First-principles data

- Ga1 Li3 Rb2 S4 (space group Ibam): HSE computed bandgap 4.25 eV
- LiAg(NO3)2 (space group C2/c): HSE computed bandgap 3.56 eV
- Ga1 La1 Zn1 (space group P6₃/mmc): r²SCAN computed bandgap 0.00 eV
- Ag1 F4 K2 Na1 (space group P2/m): HSE computed bandgap 4.52 eV
- Bi2 Li1 O6 Tl1 (space group R3): r²SCAN computed bandgap 1.11 eV
- C₄H₁₀BaN₈O₆ (space group P1̄): HSE computed bandgap 3.14 eV
- Br6 Li1 V2 (space group P3̄1m): HSE computed bandgap 0.95 eV
- Cs2 O6 S2 (space group P6₃mc): HSE computed bandgap 6.95 eV